product complex of the gas-phase abstraction Ir(MeCp)(chd) + O → Ir(cyclo[C(CH2)CHCHCHCH])(chd) + OH, triplet; chd: 1,3-cyclohexadiene by ωB97M-V//ωB97X-D3(BJ) (remark: not checked against measurements) => enthalpy at 298 K relative to the separated reactants -118.6 kJ/mol
the reactant complex of the gas-phase reaction MoOF4 + Si(NH2)4 → MoO(NHSi(NH2)3)F3 + HF, singlet; second reactant: a molecular model of an amino group; surface modeled: silicon nitride by PBE0-D3(BJ)//ωB97X-D3(BJ) (remark: not checked against measurements) => enthalpy at 298 K relative to the separated reactants -95.6 kJ/mol
reactant complex of the gas-phase abstraction Ru(EtCp)(dmpd) + CH3 → Ru(cyclo[C(CH2CH2)CHCHCHCH])(dmpd) + CH4, doublet; dmpd: 2,4-dimethylpentadienyl by ωB97M-V//ωB97X-D3(BJ) (remark: not checked against measurements) => enthalpy at 298 K relative to the separated reactants -31.7 kJ/mol
complex formed between WCl5 and SiH(OSiH3)3 in the gas phase before they react to yield WHCl4 and SiCl(OSiH3)3, doublet; second reactant: a molecular model of a hydride; surface modeled: silica by PW6B95-D3(BJ)//ωB97X-D3(BJ) (remark: not checked against measurements; strong spin-orbit coupling is left out) => enthalpy at 298 K relative to the separated reactants -59.4 kJ/mol
product complex of the gas-phase protolysis Al(CH3CH(CH3)O)(CH3)2 + HCl → Al(CH3)2Cl + CH3CH(CH3)OH, singlet state by PBE0-D3(BJ)//ωB97X-D3(BJ) (remark: not checked against measurements) => enthalpy at 298 K relative to the separated reactants -133.7 kJ/mol
pre-reaction complex of the gas-phase ligand exchange MoF6 + Al(CH3)2Cl → MoClF5 + Al(CH3)2F, singlet state by r²SCAN-D4//ωB97X-D3(BJ) (remark: not checked against measurements) => enthalpy at 298 K relative to the separated reactants -29.7 kJ/mol
post-reaction complex of the ligand exchange PtCl2(CO)2 + AlH3 → PtHCl(CO)2 + AlH2Cl in the gas phase, singlet state by r²SCAN-D4//ωB97X-D3(BJ) (remark: not checked against measurements) => enthalpy at 298 K relative to the separated reactants -173.6 kJ/mol
the reactant complex of the gas-phase oxidative addition Ni(PF3)3 + NH3 → NiH(NH2)(PF3)3, singlet by PBE0-D3(BJ)//ωB97X-D3(BJ) (remark: not checked against measurements) => enthalpy at 298 K relative to the separated reactants -97.4 kJ/mol
the product complex of the gas-phase abstraction NbF5 + H → NbF4 + HF, doublet by r²SCAN-D4//ωB97X-D3(BJ) (remark: not checked against measurements) => enthalpy at 298 K relative to the separated reactants -50.3 kJ/mol
pre-reaction complex of the gas-phase ligand exchange PtCl2(CO)2 + BH3 → PtHCl(CO)2 + BH2Cl, singlet state by ωB97M-V//ωB97X-D3(BJ) (remark: not checked against measurements) => enthalpy at 298 K relative to the separated reactants -37.4 kJ/mol
intermediate of the gas-phase ligand exchange Al(N(CH3)2)3 + AlH3 → AlH(N(CH3)2)2 + AlH2(N(CH3)2), singlet, with both the reactant and the product bonds by r²SCAN-D4//ωB97X-D3(BJ) (remark: not checked against measurements) => enthalpy at 298 K relative to the separated reactants -177.8 kJ/mol
product complex of the gas-phase ligand exchange Ti(CH3CH(CH3)O)4 + AlH3 → TiH(CH3CH(CH3)O)3 + AlH2(CH3CH(CH3)O), singlet state by r²SCAN-D4//ωB97X-D3(BJ) (remark: not checked against measurements) => enthalpy at 298 K relative to the separated reactants -167.4 kJ/mol
post-reaction complex of the ligand exchange WCl5 + Zn(C2H5)2 → W(C2H5)Cl4 + Zn(C2H5)Cl in the gas phase, 2S+1 = 2 by PW6B95-D3(BJ)//ωB97X-D3(BJ) (ωB97X-V for some structures) (remark: not checked against measurements; strong spin-orbit coupling is left out) => enthalpy at 298 K relative to the separated reactants -156.0 kJ/mol
reactant complex of the gas-phase protolysis Rh(Me-amd)(CO)2 + HCOOH → Rh(HCOO)(CO)2 + HMe-amd, singlet; HMe-amd: N,N'-dimethylacetamidine, Me-amd: N,N'-dimethylacetamidinate by r²SCAN-D4//ωB97X-D3(BJ) (remark: not checked against measurements) => enthalpy at 298 K relative to the separated reactants -47.6 kJ/mol
reaction intermediate for the protolytic cleavage RhCl(CO)2 + N2H4 → Rh(NH2NH)(CO)2 + HCl (gas phase), S = 0, reacting bonds present: only the original H-N and the newly formed Rh-N by ωB97M-V//ωB97X-D3(BJ) (remark: not checked against measurements) => enthalpy at 298 K relative to the separated reactants -61.7 kJ/mol
product complex of the gas-phase silylation Cu(hfac)(vtms) + SiH4 → Cu(SiH3)(vtms) + Hhfac, singlet; Hhfac: hexafluoroacetylacetone (enol), hfac: hexafluoroacetylacetonate, vtms: vinyltrimethylsilane, SiC5H12 by r²SCAN-D4//ωB97X-D3(BJ) (remark: not checked against measurements) => enthalpy at 298 K relative to the separated reactants 126.5 kJ/mol